Computed values

shorted FeCAP made of (001)-oriented Pca21 HfO2 and Mo(110) electrodes, 8 cation planes thick, bcc Mo strained to fit the film, abrupt single-domain model, polarization counted from cubic fluorite, with 1/2 H added for each outermost cation at its top interface, polarized toward the top interface by LDA on r2SCAN+rVV10 geometries (remark: not checked against measurements) → change in the top electron barrier on going from the stoichiometric to the off-stoichiometric interface -0.12 eV
orthorhombic (Pca2_1) Hf0.5Zr0.5O2(001) ferroelectric capacitor with Ti-terminated TiN(111) electrodes at zero bias, 8 cation planes thick, ordered alloy, rock-salt TiN strained to fit the film, single domain, polarization counted from cubic fluorite, with Ga in place of all the outermost cations and 1/2 O removed for each outermost cation at its top interface, polarized away from the top interface by LDA on r2SCAN+rVV10 geometries (remark: not checked against measurements; an interface reacted; the film became distorted at an interface; the reference film became distorted at an interface) → change in the top electron barrier on going from the stoichiometric to the off-stoichiometric interface 1.16 eV
shorted FeCAP made of (001)-oriented Pca21 ZrO2 and Mo(110) electrodes, 8 cation planes thick, bcc Mo strained to fit the film, abrupt single-domain model, polarization counted from cubic fluorite, with 1/2 O added for each outermost cation at its top interface, polarized toward the top interface by r2SCAN+rVV10 (remark: not checked against measurements) → change in the top electron barrier on going from the stoichiometric to the off-stoichiometric interface -0.02 eV
orthorhombic (Pca2_1) Hf0.5Zr0.5O2(001) ferroelectric capacitor with O-terminated RuO2(100) electrodes at zero bias, 8 cation planes thick, ordered alloy, rutile RuO2 strained to fit the film, abrupt single-domain model, polarization counted from cubic fluorite, with 1/2 O added and 1/2 H added for each outermost cation at its top interface, polarized away from the top interface by LDA on r2SCAN+rVV10 geometries (remark: not checked against measurements; sensitive to spin; the film became distorted at an interface; sensitive to spin in the reference capacitor; the reference film became distorted at an interface) → change in the top electron barrier on going from the stoichiometric to the off-stoichiometric interface 0.12 eV